Relaxed structures from a DFT study of interstitial O near the interface of amorphous Al2O3 on amorphous InGa3Zn2O8

They can include metastable forms and reference structures, such as a clean host or a free molecule. Learned potentials proposed many of the starting structures, and made any amorphous part.

A periodic cell (Al52Ga30In10O159Zn20, net moment 2 μB), relaxed in r2SCAN:
271
Lattice="11 0 0 0 11 0 0 0 25.3497" pbc="T T T"
Ga 8.365 3.899 0.209
O 7.869 9.364 0.241
O 0.284 9.917 0.287
In 2.486 3.903 0.44
Zn 7.583 0.328 0.74
Zn 3.584 0.693 0.705
O 5.622 7.167 0.776
Ga 5.526 5.209 0.968
Ga 3.405 7.328 1.031
Ga 9.586 9.09 0.96
O 8.953 5.456 1.138
O 5.756 3.172 1.206
O 3.669 5.46 1.17
O 1.499 7.736 1.222
In 10.979 6.188 1.273
O 8.956 2.811 1.589
O 2.966 2.301 1.686
Zn 10.905 2.875 1.696
O 3.298 10.095 1.718
O 0.34 0.996 1.76
Zn 1.442 9.744 1.911
O 8.987 10.556 2.143
O 6.274 0.336 2.181
O 0.783 4.459 2.329
O 9.866 7.789 2.356
Ga 6.035 2.08 2.619
O 6.017 5.483 2.799
Zn 8.307 6.393 2.772
O 3.926 7.822 2.783
O 7.26 7.996 3.096
Ga 10.286 0.38 3.181
Zn 8.692 3.654 3.275
Ga 5.624 7.27 3.291
Ga 3.858 9.854 3.444
Ga 2.827 2.02 3.471
In 7.295 10.009 3.49
O 0.388 9.842 3.608
O 7.286 2.425 3.935
O 4.657 2.525 3.871
Zn 4.795 4.558 3.919
O 0.986 6.721 3.866
Ga 10.743 8.069 3.97
O 2.863 0.34 4.106
Ga 1.286 4.816 4.081
O 10.019 1.891 4.264
O 8.739 5.226 4.291
Zn 2.829 7.135 4.365
O 5.425 9.795 4.4
O 1.759 2.95 4.59
O 3.128 5.202 4.67
O 8.712 10.692 4.908
O 2.971 8.926 5.046
O 5.154 7.236 5.129
Zn 1.624 10.359 5.141
Ga 8.335 1.53 5.22
Ga 5.519 2.435 5.567
O 5.944 4.245 5.613
O 10.081 8.007 5.647
O 0.558 4.721 5.833
Zn 10.735 2.927 5.866
Ga 4.649 8.877 5.975
O 6.691 1.139 6.129
In 7.858 4.991 6.218
Zn 4.859 5.861 6.376
O 8.79 2.874 6.495
In 2.472 3.871 6.543
Zn 10.814 6.353 6.629
O 4.075 2.433 6.733
In 9.182 9.588 6.688
O 0.62 10.313 6.722
O 4.584 10.474 7.007
O 7.148 9.168 7.196
O 0.987 2.475 7.436
Ga 6.366 10.81 7.431
O 9.253 5.734 7.48
O 1.417 7.083 7.478
O 6.376 6.026 7.595
O 3.702 5.102 7.717
Zn 1.541 0.615 7.804
O 4.281 8.078 7.766
Ga 0.934 8.772 7.808
O 8.895 0.269 8.055
Ga 4.493 1.926 8.445
In 8.077 2.232 8.485
O 10.177 8.875 8.462
O 6.173 1.182 8.722
Zn 2.994 6.74 8.669
Ga 3.917 9.809 8.691
In 6.257 7.823 8.754
O 3.192 0.759 8.913
Ga 5.513 4.844 8.905
O 2.096 9.531 8.972
O 7.189 4.027 9.062
Ga 0.416 2.776 9.214
Zn 8.871 5.153 9.266
O 9.691 3.234 9.519
O 4.569 3.315 9.643
O 5.574 9.719 9.605
O 0.314 0.891 9.687
O 1.687 4.002 9.744
Ga 9.649 10.944 9.755
O 4.928 6.332 9.883
O 7.885 7.227 9.918
Ga 9.588 7.892 9.893
O 10.289 6.262 10.255
Zn 1.983 0.113 10.428
O 8.272 1.009 10.542
Zn 6.335 0.256 10.621
O 2.36 7.023 10.679
Ga 3.133 3.382 10.773
O 9.814 9.475 10.945
In 0.942 5.476 11.16
O 3.102 9.942 11.414
O 2.49 1.833 11.532
In 9.206 2.591 11.645
Ga 4.326 6.482 11.648
Zn 7.793 6.293 11.696
O 0.101 3.56 11.941
O 3.464 4.78 11.938
Ga 2.274 8.444 11.963
O 5.432 1.039 12.124
O 8.413 4.524 12.116
O 6.031 6.92 12.316
Zn 3.704 0.393 12.665
O 10.373 1.165 12.812
Ga 1.139 1.705 12.848
Ga 9.839 9.078 12.773
O 8.508 7.792 12.906
O 3.502 7.522 13.022
O 0.661 8.389 12.978
O 0.634 5.72 13.256
O 1.93 0.151 13.517
Ga 6.222 1.94 13.505
O 6.171 3.787 13.499
Ga 6.729 8.178 13.503
O 8.126 2.144 13.633
Al 0.056 4.133 13.638
Zn 4.25 4.189 13.578
Al 7.92 4.146 13.783
O 6.674 9.956 13.787
O 4.015 2.4 14.243
O 1.269 2.981 14.153
Al 0.711 7.122 14.264
O 9.703 10.055 14.301
Ga 9.5 0.991 14.547
O 9.591 4.131 14.606
O 7.515 5.638 14.763
Al 3.741 7.494 14.836
O 4.149 5.63 14.981
O 5.722 7.551 15.05
O 3.303 9.329 15.079
Al 1.935 10.506 15.13
O 5.93 1.329 15.257
O 2.071 6.819 15.295
O 10.315 7.347 15.288
Al 6.671 10.743 15.329
Al 5.856 5.704 15.553
Al 8.794 6.492 15.699
Al 9.844 9.082 15.826
O 10.544 1.94 15.898
Al 1.433 2.55 15.916
O 3.095 3.457 15.904
Al 2.513 5.161 15.922
O 8.287 0.182 16.004
Al 4.726 2.578 15.985
O 0.584 9.706 16.048
O 2.217 0.948 16.084
O 8.224 8.2 16.062
O 0.756 4.333 16.279
Al 9.889 3.619 16.409
O 5.827 4.043 16.367
O 5.759 9.775 16.481
Al 6.525 8.144 16.707
Al 4.065 9.428 16.681
O 8.171 2.854 16.925
O 9.008 5.209 16.949
O 4.085 7.7 16.971
O 6.648 6.316 17.16
Al 7.321 4.374 17.309
Al 8.081 1.194 17.461
O 4.383 1.831 17.562
O 2.632 5.395 17.669
O 2.9 10.179 17.666
Al 1.118 9.638 17.772
Al 2.727 1.022 17.912
O 1.557 2.513 17.883
Al 2.929 7.06 18.135
Al 1.202 4.355 18.23
O 1.419 7.965 18.244
O 10.223 9.11 18.207
O 6.644 0.594 18.324
O 10.321 3.469 18.29
O 6.883 8.497 18.433
O 9.416 0.839 18.578
Al 10.975 1.817 18.628
O 0.927 0.186 18.66
O 0.159 5.729 18.758
Al 7.278 6.797 18.897
Al 10.758 7.448 18.908
Al 9.481 5.016 19.008
Al 5.207 1.547 19.124
O 7.539 4.747 19.058
O 9.026 6.843 19.15
Al 6.46 10.039 19.326
Al 9.514 10.258 19.401
O 3.471 0.966 19.654
O 4.821 9.346 19.697
O 3.554 6.859 19.754
O 1.95 4.216 20.015
O 5.986 2.904 20.108
O 6.019 6.426 20.094
O 8.002 10.019 20.253
O 0.505 1.876 20.35
Al 1.052 0.133 20.522
Al 6.176 4.69 20.5
O 5.75 0.454 20.6
O 2.227 9.766 20.641
Al 2.998 5.485 20.669
O 0.223 7.536 20.711
Al 4.978 7.82 20.666
Al 3.915 10.541 20.672
O 9.755 4.637 20.763
O 10.514 10.268 20.831
Al 1.425 3.033 21.227
O 4.383 4.621 21.373
Al 6.557 1.803 21.459
Al 0.037 5.708 21.573
Al 1.864 8.247 21.601
O 1.771 6.335 21.694
O 6.302 8.493 21.712
O 3.664 8.129 21.946
Al 7.65 9.507 21.918
O 8.254 2.256 21.964
O 7.194 4.838 22.035
Al 8.792 4.033 22.13
O 2.771 2.421 22.249
O 1.082 0.366 22.328
O 0.609 4.058 22.395
O 3.999 10.909 22.508
Al 10.685 10.17 22.648
Al 4.178 3.417 22.67
O 5.668 2.473 22.839
O 9.159 9.043 22.751
O 7.136 0.033 22.877
O 9.939 6.092 22.853
Al 2.564 0.813 23.067
O 0.895 8.818 23.07
Al 8.449 1.262 23.464
Al 6.636 5.754 23.464
O 5.045 6.325 23.508
Al 4.301 7.869 23.536
Al 9.311 7.482 23.612
Al 5.43 10.761 23.58
O 9.985 0.459 23.89
O 9.299 3.764 23.884
Al 0.064 4.021 24.049
O 7.638 7.092 24.075
O 5.434 9.113 24.218
O 4.073 3.498 24.431
O 2.144 0.592 24.726
O 2.941 7.986 24.657
Al 5.732 2.595 24.771
O 6.692 4.552 24.832
Al 1.12 8.393 24.824
O 5.14 0.87 24.909
O 7.557 1.896 24.858
O 0.961 5.194 25.002
O 10.329 7.728 25.043
O 0.511 2.628 25.066
Al 6.655 8.181 25.123
Al 0.429 0.777 25.243

A periodic cell (Al52Ga30In10O159Zn20, charge -2), relaxed in r2SCAN:
271
Lattice="11 0 0 0 11 0 0 0 25.3497" pbc="T T T"
Ga 8.348 3.881 0.224
O 7.848 9.35 0.246
O 0.265 9.89 0.272
In 2.492 3.892 0.421
Zn 7.556 0.31 0.709
Zn 3.589 0.69 0.692
O 5.653 7.18 0.832
Ga 9.571 9.07 0.935
Ga 5.529 5.218 0.957
Ga 3.369 7.321 1.025
O 5.76 3.17 1.204
O 8.924 5.436 1.18
O 3.668 5.461 1.151
O 1.47 7.716 1.211
In 10.952 6.167 1.261
O 8.969 2.797 1.602
O 2.968 2.3 1.689
Zn 10.919 2.846 1.701
O 3.283 10.1 1.718
O 0.341 0.961 1.758
Zn 1.426 9.748 1.887
O 8.98 10.539 2.133
O 6.278 0.341 2.186
O 0.76 4.449 2.344
O 9.858 7.781 2.344
Ga 6.047 2.087 2.619
O 6.004 5.472 2.801
Zn 8.299 6.392 2.797
O 3.898 7.814 2.773
Ga 10.273 0.361 3.18
Ga 5.61 7.271 3.246
O 7.262 7.984 3.151
Zn 8.71 3.668 3.269
Ga 3.84 9.848 3.44
Ga 2.834 2.021 3.473
In 7.292 10.005 3.485
O 0.392 9.832 3.604
O 7.297 2.445 3.93
O 4.663 2.525 3.877
Zn 4.797 4.561 3.939
O 0.984 6.712 3.873
Ga 10.744 8.063 3.954
O 2.867 0.342 4.112
Ga 1.275 4.805 4.089
O 10.032 1.879 4.266
O 8.738 5.221 4.312
Zn 2.827 7.122 4.373
O 5.414 9.771 4.378
O 1.76 2.941 4.598
O 3.118 5.187 4.677
O 8.725 10.69 4.888
O 2.958 8.922 5.037
O 5.121 7.216 5.106
Zn 1.62 10.366 5.142
Ga 8.336 1.526 5.204
Ga 5.517 2.431 5.577
O 5.94 4.243 5.632
O 10.065 8 5.622
O 0.549 4.711 5.839
Zn 10.744 2.906 5.882
Ga 4.637 8.858 5.961
O 6.681 1.104 6.079
In 7.851 4.977 6.237
Zn 4.844 5.874 6.396
O 8.789 2.859 6.49
In 2.472 3.874 6.557
Zn 10.808 6.361 6.619
O 4.081 2.441 6.749
In 9.195 9.59 6.683
O 0.625 10.307 6.722
O 4.565 10.46 6.971
O 7.154 9.175 7.167
O 1.438 7.074 7.439
Ga 6.34 10.799 7.411
O 1.005 2.479 7.453
O 9.251 5.736 7.479
O 6.359 6.039 7.613
O 3.693 5.112 7.734
O 4.269 8.066 7.772
Ga 0.952 8.755 7.802
Zn 1.525 0.598 7.851
O 8.975 0.267 8.046
O 10.19 8.808 8.416
Ga 4.509 1.944 8.467
In 8.111 2.218 8.488
O 6.197 1.199 8.671
Zn 2.966 6.726 8.732
Ga 3.913 9.819 8.673
In 6.243 7.835 8.756
O 3.225 0.754 8.912
Ga 5.518 4.857 8.932
O 7.199 4.027 9.016
O 2.094 9.554 8.96
Ga 0.454 2.802 9.244
Zn 8.867 5.151 9.267
O 9.719 3.251 9.5
O 5.602 9.75 9.525
O 0.377 0.908 9.688
O 4.576 3.333 9.657
O 1.704 4.047 9.77
Ga 9.705 10.982 9.767
O 7.862 7.286 9.917
Ga 9.576 7.914 9.885
O 4.905 6.313 9.95
O 10.204 6.264 10.298
Zn 2.06 0.135 10.478
O 8.314 1.04 10.489
Zn 6.382 0.246 10.588
O 2.207 7.054 10.628
Ga 3.149 3.428 10.807
O 9.871 9.494 10.915
In 0.883 5.516 11.202
O 2.504 1.861 11.517
O 3.15 9.947 11.452
In 9.187 2.636 11.641
Zn 7.884 6.332 11.711
Ga 4.469 6.376 11.783
O 0.07 3.64 11.944
Ga 2.302 8.43 11.944
O 3.519 4.737 12.044
O 5.544 1.007 12.054
O 8.328 4.512 12.095
O 6.127 6.931 12.352
O 10.4 1.198 12.698
Zn 3.778 0.469 12.77
Ga 1.165 1.691 12.831
Ga 9.904 9.102 12.761
O 8.557 7.841 12.875
O 3.53 7.49 12.979
O 0.694 8.406 13.004
O 0.586 5.769 13.306
O 1.883 0.13 13.5
Ga 6.131 1.917 13.569
O 8.118 2.126 13.596
O 6.123 3.81 13.623
Ga 6.793 8.186 13.57
Al 0.078 4.154 13.671
Zn 4.043 3.919 13.751
Al 7.883 4.141 13.786
O 6.694 9.96 13.842
O 4.247 2.014 14.11
O 1.335 2.996 14.092
O 9.675 10.143 14.225
Al 0.669 7.167 14.341
Ga 9.547 1.053 14.433
O 9.578 4.087 14.572
O 7.545 5.68 14.732
Al 3.735 7.474 14.799
O 4.147 5.637 14.958
O 5.679 7.541 15.03
O 3.245 9.299 15.075
Al 1.888 10.516 15.126
O 2.074 6.822 15.304
O 10.253 7.454 15.322
O 6.18 1.351 15.435
Al 6.735 10.703 15.406
Al 5.864 5.638 15.482
Al 8.758 6.554 15.747
O 10.557 1.934 15.809
O 3.171 3.485 15.816
Al 1.525 2.591 15.882
Al 2.569 5.157 15.937
Al 9.668 9.283 15.855
Al 4.749 2.493 15.956
O 8.108 8.236 16.022
O 0.501 9.789 16.046
O 2.239 0.963 16.058
O 0.782 4.321 16.212
O 8.402 10.942 16.15
Al 9.898 3.599 16.375
O 5.838 4.013 16.365
O 5.704 9.774 16.484
Al 6.399 8.108 16.715
Al 4.016 9.427 16.671
O 8.204 2.817 16.914
O 8.995 5.185 16.913
O 4.123 7.716 17.037
O 6.645 6.297 17.125
Al 7.325 4.334 17.296
Al 8.089 1.156 17.453
O 4.377 1.808 17.563
O 2.86 10.189 17.65
O 2.642 5.407 17.677
Al 1.061 9.652 17.759
Al 2.719 1.022 17.909
O 1.577 2.531 17.866
O 10.345 3.473 18.248
Al 1.202 4.382 18.219
Al 2.914 7.07 18.162
O 1.417 7.994 18.219
O 10.212 9.143 18.238
O 6.645 0.582 18.327
O 6.832 8.482 18.425
O 9.413 0.87 18.608
Al 10.986 1.834 18.63
O 0.144 5.759 18.628
O 0.921 0.206 18.659
Al 9.497 5.052 18.941
Al 7.263 6.787 18.864
O 7.53 4.743 19.038
Al 10.764 7.468 18.96
Al 5.207 1.534 19.13
O 9.002 6.852 19.079
Al 6.448 10.031 19.315
Al 9.502 10.28 19.418
O 3.473 0.952 19.662
O 4.812 9.355 19.715
O 3.499 6.867 19.805
O 1.922 4.264 20.043
O 5.984 2.915 20.099
O 6.002 6.43 20.077
O 7.985 9.991 20.244
O 0.523 1.888 20.343
Al 1.035 0.14 20.527
Al 6.196 4.697 20.484
O 5.777 0.472 20.614
O 2.187 9.756 20.646
O 9.805 4.704 20.686
O 0.224 7.522 20.689
Al 4.962 7.822 20.667
Al 3.866 10.514 20.68
Al 2.976 5.505 20.776
O 10.467 10.353 20.858
Al 1.387 3.066 21.234
Al 6.593 1.841 21.443
O 4.41 4.629 21.394
Al 0.085 5.836 21.505
Al 1.794 8.141 21.538
O 6.291 8.486 21.737
O 1.844 6.245 21.913
O 3.649 8.163 21.935
Al 7.644 9.51 21.913
O 8.279 2.323 21.977
O 7.223 4.87 22.025
Al 8.909 4.195 22.141
O 1.075 0.366 22.343
O 2.747 2.446 22.261
O 0.481 3.988 22.398
O 3.993 10.929 22.509
Al 10.681 10.156 22.638
Al 4.181 3.408 22.657
O 5.675 2.47 22.838
O 9.851 6.03 22.781
O 9.145 9.036 22.758
O 7.159 0.041 22.888
Al 2.555 0.824 23.063
O 0.869 8.796 23.062
Al 8.468 1.31 23.448
Al 6.627 5.755 23.449
Al 4.273 7.894 23.518
O 5.05 6.364 23.572
Al 9.302 7.455 23.569
Al 5.44 10.774 23.556
O 9.982 0.466 23.907
O 9.293 3.777 23.939
Al 0.059 3.983 24.064
O 7.637 7.08 24.079
O 5.418 9.128 24.223
O 4.078 3.486 24.427
O 2.144 0.581 24.728
O 2.934 8.005 24.669
Al 5.74 2.596 24.759
O 6.679 4.554 24.83
Al 1.103 8.37 24.795
O 5.155 0.867 24.911
O 7.561 1.905 24.864
O 0.947 5.17 25.012
O 10.312 7.686 25.017
O 0.526 2.607 25.088
Al 6.636 8.169 25.101
Al 0.418 0.757 25.225

A periodic cell (Al52Ga30In10O159Zn20), relaxed in r2SCAN:
271
Lattice="11 0 0 0 11 0 0 0 25.3497" pbc="T T T"
Ga 8.347 3.888 0.226
O 7.853 9.366 0.235
O 0.27 9.898 0.28
In 2.497 3.901 0.424
Zn 7.555 0.319 0.704
Zn 3.59 0.687 0.68
O 5.616 7.191 0.776
Ga 9.574 9.081 0.935
Ga 5.53 5.226 0.952
Ga 3.401 7.331 1.012
O 5.771 3.182 1.202
O 8.927 5.448 1.163
O 3.672 5.464 1.16
O 1.488 7.719 1.207
In 10.957 6.178 1.252
O 8.964 2.807 1.609
O 2.975 2.299 1.676
Zn 10.914 2.862 1.694
O 3.283 10.113 1.727
O 0.352 0.981 1.756
Zn 1.435 9.715 1.893
O 8.979 10.547 2.135
O 6.269 0.34 2.174
O 0.761 4.462 2.336
O 9.858 7.787 2.343
Ga 6.038 2.084 2.608
O 6.01 5.492 2.789
Zn 8.294 6.402 2.773
O 3.91 7.829 2.772
O 7.253 7.996 3.121
Ga 10.285 0.37 3.155
Zn 8.681 3.679 3.264
Ga 5.61 7.279 3.272
Ga 3.845 9.868 3.445
Ga 2.82 2.013 3.454
In 7.286 10.012 3.471
O 0.379 9.829 3.599
O 7.278 2.438 3.938
O 4.651 2.529 3.858
Zn 4.778 4.56 3.888
O 0.972 6.721 3.89
Ga 10.725 8.066 3.963
O 2.858 0.348 4.129
Ga 1.273 4.817 4.077
O 10.025 1.859 4.268
O 8.738 5.236 4.3
Zn 2.821 7.136 4.342
O 5.413 9.802 4.399
O 1.754 2.946 4.581
O 3.12 5.199 4.665
O 8.677 10.682 4.917
O 2.95 8.926 5.044
O 5.133 7.238 5.115
Zn 1.597 10.352 5.126
Ga 8.338 1.529 5.203
Ga 5.521 2.448 5.543
O 5.935 4.256 5.599
O 10.079 8.007 5.654
Zn 10.743 2.905 5.843
O 0.554 4.706 5.836
Ga 4.626 8.873 5.96
O 6.691 1.159 6.127
In 7.85 4.989 6.213
Zn 4.849 5.855 6.354
O 8.794 2.873 6.486
In 2.475 3.854 6.517
Zn 10.795 6.335 6.607
O 4.082 2.428 6.724
In 9.174 9.591 6.683
O 0.58 10.304 6.706
O 4.576 10.467 7.003
O 7.144 9.171 7.211
O 0.99 2.452 7.426
Ga 6.359 10.815 7.385
O 9.236 5.742 7.485
O 1.375 7.066 7.506
O 6.361 6.025 7.588
O 3.696 5.089 7.707
Zn 1.547 0.589 7.777
O 4.26 8.071 7.756
Ga 0.895 8.762 7.79
O 8.886 0.273 8.053
Ga 4.491 1.917 8.433
In 8.071 2.227 8.466
O 10.154 8.901 8.5
Zn 2.976 6.726 8.642
O 6.166 1.159 8.711
In 6.244 7.819 8.74
Ga 3.905 9.795 8.68
O 3.186 0.758 8.912
Ga 5.491 4.838 8.884
O 2.073 9.55 8.917
O 7.17 4.017 9.042
Ga 0.402 2.754 9.19
Zn 8.849 5.145 9.26
O 9.683 3.226 9.519
O 4.56 3.303 9.638
O 5.534 9.681 9.635
O 0.288 0.882 9.696
Ga 9.634 10.913 9.748
O 1.667 3.97 9.765
O 4.912 6.331 9.866
O 7.858 7.227 9.933
Ga 9.563 7.89 9.919
O 10.25 6.253 10.286
Zn 1.953 0.101 10.393
O 8.261 0.991 10.549
Zn 6.344 0.225 10.569
O 2.334 6.98 10.682
Ga 3.127 3.354 10.773
O 9.777 9.467 10.984
In 0.9 5.438 11.165
O 3.04 9.871 11.346
O 2.508 1.8 11.549
In 9.221 2.565 11.641
Ga 4.293 6.499 11.612
Zn 7.77 6.276 11.697
O 3.483 4.762 11.927
O 0.074 3.546 11.969
Ga 2.217 8.395 11.956
O 5.393 1.004 12.076
O 8.352 4.487 12.113
O 5.999 6.881 12.339
Zn 3.725 0.225 12.571
O 10.386 1.098 12.824
Ga 9.801 9.081 12.822
Ga 1.153 1.632 12.851
O 8.48 7.776 12.93
O 3.489 7.526 13.016
O 0.619 8.362 12.971
O 0.659 5.682 13.281
Ga 6.297 1.83 13.41
O 2.015 0.114 13.526
O 6.155 3.663 13.527
Zn 4.384 4.35 13.53
Ga 6.708 8.166 13.507
O 8.142 2.09 13.611
Al 0.067 4.096 13.676
Al 7.9 4.124 13.789
O 6.649 9.96 13.763
O 1.259 2.905 14.15
Al 0.689 7.109 14.261
O 9.707 10.014 14.389
Ga 9.498 0.94 14.567
O 9.565 4.091 14.596
O 3.818 2.891 14.717
O 7.476 5.617 14.764
Al 3.746 7.516 14.839
O 4.146 5.649 15.017
O 5.784 1.289 15.135
O 5.725 7.569 15.068
O 3.371 9.33 15.099
Al 2.005 10.497 15.157
O 2.066 6.863 15.279
O 10.315 7.311 15.307
Al 6.63 10.739 15.313
Al 5.847 5.756 15.624
Al 8.769 6.493 15.698
O 3.05 3.451 15.846
O 10.521 1.926 15.913
Al 1.349 2.509 15.922
Al 2.449 5.217 15.898
Al 9.916 9.028 15.94
O 8.206 0.267 15.967
O 0.659 9.679 16.036
O 2.232 0.969 16.079
Al 4.938 2.575 16.104
O 8.239 8.203 16.071
O 0.76 4.327 16.195
Al 9.86 3.618 16.412
O 5.846 4.083 16.43
O 5.774 9.777 16.494
Al 6.569 8.172 16.742
Al 4.094 9.396 16.731
O 8.136 2.861 16.934
O 8.992 5.201 16.924
O 4.084 7.674 17.005
O 6.666 6.346 17.179
Al 7.348 4.405 17.357
Al 8.069 1.201 17.478
O 4.404 1.881 17.605
O 2.644 5.367 17.634
O 2.927 10.21 17.649
Al 1.162 9.644 17.773
Al 2.736 1.04 17.923
O 1.569 2.544 17.86
O 10.225 9.126 18.109
Al 2.925 7.027 18.172
O 1.448 7.984 18.244
O 6.628 0.603 18.318
O 10.324 3.473 18.258
Al 1.211 4.374 18.259
O 9.427 0.836 18.545
O 6.892 8.521 18.46
O 0.945 0.207 18.628
Al 10.975 1.827 18.621
O 0.153 5.757 18.599
Al 7.297 6.825 18.939
Al 9.514 5.066 18.988
Al 10.797 7.454 18.969
O 7.561 4.779 19.082
O 9.037 6.875 19.113
Al 5.219 1.549 19.186
Al 6.455 10.058 19.372
Al 9.525 10.251 19.367
O 3.484 0.956 19.66
O 4.801 9.358 19.664
O 3.523 6.833 19.797
O 1.926 4.269 20.044
O 6.022 2.913 20.118
O 6.014 6.441 20.103
O 8.025 10.047 20.235
O 0.526 1.889 20.321
Al 1.048 0.141 20.511
Al 6.196 4.7 20.528
O 5.793 0.464 20.613
O 2.189 9.751 20.61
O 9.84 4.71 20.705
O 0.25 7.509 20.689
Al 4.97 7.838 20.659
Al 3.863 10.495 20.676
Al 2.992 5.5 20.802
O 10.502 10.314 20.803
Al 1.384 3.062 21.24
O 4.423 4.609 21.386
Al 6.629 1.823 21.475
Al 1.803 8.151 21.544
Al 0.111 5.835 21.551
O 6.312 8.564 21.654
O 1.871 6.257 21.931
O 3.662 8.199 21.911
Al 7.674 9.555 21.905
O 8.309 2.343 21.974
O 7.239 4.881 22.036
O 2.752 2.446 22.25
Al 8.921 4.207 22.156
O 1.081 0.373 22.311
O 0.504 4.004 22.406
O 3.996 10.939 22.489
Al 10.692 10.163 22.617
Al 4.188 3.399 22.663
O 9.161 9.052 22.744
O 5.685 2.469 22.839
O 9.853 6.036 22.796
O 7.172 0.091 22.859
Al 2.556 0.825 23.053
O 0.881 8.81 23.053
Al 8.505 1.352 23.46
Al 6.631 5.769 23.453
O 5.053 6.38 23.488
Al 4.273 7.908 23.505
Al 5.447 10.795 23.539
Al 9.303 7.471 23.571
O 10.005 0.476 23.892
O 9.306 3.763 23.942
Al 0.071 3.983 24.074
O 7.634 7.106 24.063
O 5.436 9.141 24.178
O 4.084 3.491 24.426
O 2.147 0.57 24.712
O 2.941 8.017 24.657
Al 5.743 2.601 24.763
O 6.68 4.572 24.828
Al 1.112 8.383 24.794
O 5.161 0.871 24.904
O 7.568 1.919 24.866
O 0.954 5.178 25.009
O 10.319 7.702 25.013
O 0.541 2.608 25.089
Al 6.636 8.193 25.09
Al 0.432 0.759 25.231
